Task: estimate the LDA result for a sheet of SnCdSSe (-1.6% biaxial strain in its plane) (remark: without LO-TO splitting).
Answer: top zone-centre optical mode 249 cm^-1